Computed values

crystal  theory  result
cubic LaRu2(100)/tetragonal TiAl3(001) stack  r2SCAN+rVV10  work of separation per unit area 4.13 J/m^2; shortest nearest-neighbour distance across the interface 2.44 angstrom; work function of LaRu2 minus that of TiAl3 -0.66 eV
F-43m CdS(110) on P63/mmc WSe2(0001)  r2SCAN+rVV10  work of separation per unit area 0.26 J/m^2; shortest nearest-neighbour distance across the interface 3.39 angstrom; interfacial dipole 0.26 eV
tetragonal CdSnAs2(110)/hexagonal WSe2(0001) stack  r2SCAN+rVV10  work of separation per unit area 0.26 J/m^2; shortest nearest-neighbour distance across the interface 3.34 angstrom; interfacial dipole 0.06 eV
A15 Nb3Au(100)/hexagonal Pt2Si3(10-10) stack  r2SCAN+rVV10  work of separation per unit area 3.78 J/m^2; shortest nearest-neighbour distance across the interface 2.39 angstrom; work function of Nb3Au minus that of Pt2Si3 -1.04 eV
CrVO4-type InVO4(011)/rhombohedral SmSI(0001) stack  r2SCAN+rVV10  work of separation per unit area 0.19 J/m^2; shortest nearest-neighbour distance across the interface 3.17 angstrom; interfacial dipole 0.30 eV
P63/mmc LaSeF(0001) on Fm-3m ZrO2(111)  r2SCAN+rVV10  work of separation per unit area 0.71 J/m^2; shortest nearest-neighbour distance across the interface 2.02 angstrom; interfacial dipole -0.39 eV
R32 Ga7Te10(01-12) on Pnma LaYO3(100)  r2SCAN+rVV10  work of separation per unit area 0.84 J/m^2; shortest nearest-neighbour distance across the interface 1.85 angstrom; interfacial dipole 1.40 eV
grossite CaAl4O7(110)/rhombohedral NaYS2(0001) stack  r2SCAN+rVV10  work of separation per unit area 1.04 J/m^2; shortest nearest-neighbour distance across the interface 2.09 angstrom; interfacial dipole 2.50 eV